{"compound": "tetragonal CsBa2Ta3O10", "space_group": "P4/mmm", "method": "DFT-r2SCAN", "calculated VBM–CBM gap [eV]": 2.5}